First-principles data

At the r2SCAN+U level, Ag5Mn4O10 (P1) shows a crystallographic density D_x of 6.52 g cm⁻³. According to DFT (PBEsol), CsPd2Hg3 (P6/mmm) has a crystallographic density D_x of 10.59 g cm⁻³ and a N(E_F) of 0.37 per eV per atom. According to r2SCAN meta-GGA, SrCo2Ge2 (I4/mmm) has a crystallographic density D_x of 6.50 g cm⁻³, a decomposition energy (negative if stable) of -19 meV atom⁻¹, a cohesive energy of 4.16 eV/atom and a N(E_F) of 0.29 per eV per atom. According to r2SCAN meta-GGA, Hf2TeO6 (Aea2) has a crystallographic density D_x of 8.63 g cm⁻³, a decomposition energy (negative if stable) of 87 meV atom⁻¹ and a cohesive energy of 6.37 eV/atom. According to r2SCAN meta-GGA, NiPdGe2 (P21/m) has a crystallographic density D_x of 8.73 g cm⁻³, a decomposition energy (negative if stable) of 16 meV atom⁻¹, a cohesive energy of 4.45 eV/atom and a N(E_F) of 0.35 per eV per atom. At the DFT (PBE) level, Zn4N2ICl (Pc) shows a crystallographic density D_x of 4.87 g cm⁻³, a decomposition energy (negative if stable) of 18 meV atom⁻¹ and a cohesive energy of 2.56 eV/atom. According to DFT (PBE), lithium pertechnetate (F-43m) has a crystallographic density D_x of 1.83 g cm⁻³, a decomposition energy (negative if stable) of -191 meV atom⁻¹ and a cohesive energy of 5.24 eV/atom. At the r2SCAN meta-GGA level, Li2UF7 (R3m) shows a crystallographic density D_x of 3.22 g cm⁻³, a decomposition energy (negative if stable) of 97 meV atom⁻¹ and a cohesive energy of 4.96 eV/atom.